DFT results

YIn(AsO₄)₂ (space group I4̄m2, No. 119) by HSE -> theoretical band gap 4.5 eV